H3PO4-mediated Si–O bond hydrolysis in SiF3–OSi(OH)F2 (SiO2 cluster model) in water, explicit solvation by 3 further H2O, 1 mol dm⁻³ etchant, by an associative mechanism
functional: ωB97M-V/C-PCM//B3LYP-D4
remark: this method missed its lab check; a lower path may exist
Gibbs energy of activation at 25 °C taken as the largest increase from the reactants or any preceding minimum on or off the reaction path: 45.8 kJ/mol
log10 of the Eyring rate constant per bond (s⁻¹) at 25 °C and 1 M etchant: 4.8

the aqueous cleavage of the Ge-Ge bond of Ge(GeH3)(OH)F-GeH3 (a cluster model of germanium) by F⁻, 3 further explicit waters, etchant at 1 mol/L, associative path
functional: LC-ωPBE-D3(BJ)/SMD//B3LYP-D4
remark: this method missed its lab check; ωB97M-V's barriers for Ge and SiGe are far above those from measured etch rates
ΔG‡ at 25 °C (maximum rise in G from the reactants or any prior minimum): 149.3 kJ/mol
log10 of the Eyring rate constant per bond (s⁻¹) at 25 °C and 1 M etchant: -13.4

cleavage of the Ga–N bond by HF in water for the GaCl2(H2O)-NH2 cluster model of GaN, 3 additional explicit waters, etchant concentration 1 mol/L, via initial coordination of the entering group to the metal
functional: LC-ωPBE-D3(BJ)/SMD//B3LYP-D4
remark: this method missed its lab check; the metal has fewer neighbors than in many solids, so may react far more easily than its film; the metal may hold too few waters; ωB97M-V's barriers on metals are below measured ones
ΔG‡ at 25 °C (maximum rise in G from the reactants or any prior minimum): 48.2 kJ/mol
log10 of the Eyring rate constant per bond (s⁻¹) at 25 °C and 1 M etchant: 4.4

acid hydrolysis of the In–As bond in the InAs cluster model InCl2(H2O)-AsH2 by aqueous H3O⁺, explicit solvation by 3 extra waters, 1 molar etchant, hydrolytic mechanism
functional: ωB97M-V/C-PCM//B3LYP-D4
remark: this method missed its lab check; the metal has fewer neighbors than in many solids, so may react far more easily than its film; the metal may hold too few waters; ωB97M-V's barriers on metals are below measured ones
ΔG‡ at 25 °C (maximum rise in G from the reactants or any prior minimum): 78.1 kJ/mol
log10 of the Eyring rate constant per bond (s⁻¹) at 25 °C and 1 M etchant: -0.9

aqueous Ge–Si oxidation reaction between H2O2 and the GeH2F–SiH3 molecular cluster model of SiGe, 3 extra explicit H2O, [etchant] = 1 M, multistep oxidation pathway
functional: ωB97M-V/C-PCM//B3LYP-D4
remark: this method missed its lab check; ωB97M-V's barriers for Ge and SiGe are far above those from measured etch rates
ΔG‡ at 25 °C (maximum rise in G from the reactants or any prior minimum): 111.5 kJ/mol
log10 of the Eyring rate constant per bond (s⁻¹) at 25 °C and 1 M etchant: -6.7

Si(OH)F2-CH3 + H2O2 reaction in water (Si–C bond oxidation, low-k OSG cluster model), 3 extra explicit H2O, [etchant] = 1 M, multistep oxidation pathway
functional: ωB97M-V/C-PCM//B3LYP-D4
remark: this method missed its lab check; probably too high, as this functional overestimates saddles with a long O-O bond
ΔG‡ at 25 °C (maximum rise in G from the reactants or any prior minimum): 147.0 kJ/mol
log10 of the Eyring rate constant per bond (s⁻¹) at 25 °C and 1 M etchant: -13.0

acid hydrolysis of the Si–O bond in the SiO2 cluster model Si(OH)F2-OSiH3 by aqueous H3O⁺, explicit solvation by 2 further H2O, 1 mol dm⁻³ etchant, by an associative mechanism
functional: PBE0-D3(BJ)/SMD//B3LYP-D4
remark: this method missed its lab check; probably too high, as the hydronium must stay beside the bond
ΔG‡ at 25 °C (maximum rise in G from the reactants or any prior minimum): 75.9 kJ/mol
log10 of the Eyring rate constant per bond (s⁻¹) at 25 °C and 1 M etchant: -0.5

aqueous cleavage of the Si-O bond of SiF-O at a corner of the prism Si6O9, on the edge between its two triangles, whose other corners bear H (a cluster model of SiO2) by HF with H3O⁺, extra explicit H2O: 3, etchant: 1 mol/L, preassociated, mechanism: associative, path: alternative to lowest found
functional: r²SCAN-D4/SMD//B3LYP-D4
remark: this method missed its lab check
ΔG‡ at 25 °C (maximum rise in G from the reactants or any prior minimum): 64.8 kJ/mol

H3O⁺-assisted cleavage of the Zr–N bond in ZrF3-NH2 (a model cluster for the oxidized zirconium nitride surface) by HF in water, extra explicit H2O: 3, etchant: 1 mol/L, preassociated, pathway: metal binds incoming ligand first
functional: ωB97M-V/SMD//B3LYP-D4
remark: this method missed its lab check; the metal has fewer neighbors than in many solids, so may react far more easily than its film; the metal may hold too few waters; ωB97M-V's barriers on metals are below measured ones
ΔG‡ at 25 °C (maximum rise in G from the reactants or any prior minimum): 51.8 kJ/mol
lg(k/s⁻¹) per bond from Eyring theory at 25 °C and c(preassociated etchant) = 1 mol/L: 3.7

the aqueous cleavage of the Si-O bond of Si(OH)3-OB(OH)3⁻ (a cluster model of borosilicate glass) by HF2⁻ with NH4⁺, 3 further explicit waters, etchant at 1 mol/L, its parts already together, associative path
functional: PBE0-D3(BJ)/SMD//B3LYP-D4
remark: this method missed its lab check
ΔG‡ at 25 °C (maximum rise in G from the reactants or any prior minimum): 49.4 kJ/mol
lg(k/s⁻¹) per bond from Eyring theory at 25 °C and c(preassociated etchant) = 1 mol/L: 4.1

Ge-O bond-breaking step in wet etching of GeO (modeled by the Ge(OH)-OGeOH cluster) by liquid water, 3 additional explicit water molecules, pure water, associative mechanism
functional: ωB97M-V/SMD//B3LYP-D4
remark: this method missed its lab check
ΔG‡ at 25 °C (maximum rise in G from the reactants or any prior minimum): 36.3 kJ/mol
log10 of the pseudo-first-order Eyring rate constant per bond in s⁻¹ at 25 °C in pure water: 6.4

the aqueous cleavage of the Si-N bond of Si(OH)F2-NHSiH3 (a cluster model of silicon nitride) by two HF, 3 further explicit waters, etchant at 1 mol/L, its parts already together, associative path
functional: DLPNO-CCSD(T)/CBS//B3LYP-D4 plus ωB97M-V/SMD solvation
remark: this method missed its lab check; ωB97M-V's Si-N barriers are far below those from measured etch rates
ΔG‡ at 25 °C (maximum rise in G from the reactants or any prior minimum): 50.3 kJ/mol
lg(k/s⁻¹) per bond from Eyring theory at 25 °C and c(preassociated etchant) = 1 mol/L: 4.0

aqueous oxidation of the Si-Si bond of Si(OSiH3)(SiH3)(OH)-SiH3 (a cluster model of silicon with oxygen) by peracetic acid, 3 further explicit waters, etchant at 1 mol/L, a second alternative to the lowest path found, one-step oxidation
functional: PBE0-D3(BJ)/SMD//B3LYP-D4
remark: this method missed its lab check
ΔG‡ at 25 °C (maximum rise in G from the reactants or any prior minimum): 75.5 kJ/mol

acidic hydrolytic cleavage of the Ge-Ge linkage in the Ge cluster model GeH(OH)2-GeH3 with aqueous H3O⁺, explicit solvation by 3 extra waters, 1 molar etchant, direct channel, not via an adduct
functional: LC-ωPBE-D3(BJ)/SMD//B3LYP-D4
remark: this method missed its lab check; probably too high, as the hydronium must stay beside the bond; ωB97M-V's barriers for Ge and SiGe are far above those from measured etch rates
ΔG‡ at 25 °C (maximum rise in G from the reactants or any prior minimum): 209.5 kJ/mol
log10 of the Eyring rate constant per bond (s⁻¹) at 25 °C and 1 M etchant: -23.9

aqueous reaction between the F⁻ anion and SiF3-CH2CH2SiH3 (a cluster analogue of SiC or SiCO) that breaks the Si–C linkage, 3 extra explicit H2O, [etchant] = 1 M, associative alternative to the lowest pathway found
functional: LC-ωPBE-D3(BJ)/SMD//B3LYP-D4
remark: this method missed its lab check
ΔG‡ at 25 °C (maximum rise in G from the reactants or any prior minimum): 134.3 kJ/mol

Si-O bond-breaking step in wet etching of SiO2 (modeled by the Si(OH)2F-OSiH3 cluster) by liquid water, 1 additional explicit water molecule(s), neat water, associative pathway
functional: r²SCAN-D4/SMD//B3LYP-D4
remark: this method missed its lab check
ΔG‡ at 25 °C (maximum rise in G from the reactants or any prior minimum): 69.3 kJ/mol
log10 of the pseudo-first-order Eyring rate constant per bond in s⁻¹ at 25 °C in pure water: 0.7